Computed values

Q: What does HSE06+D3 give for RuO4 in I-42m, #121 (at 6 GPa)?
A: The calculated band gap is 3.30 eV.

Q: What does GW (G₀W₀@HSE06) give for ordered Mg0.75Zn0.25O in Cmmm, #65 (biaxial ε_∥ = -2%, (001) plane)?
A: The calculated smallest direct gap is 6.856 eV.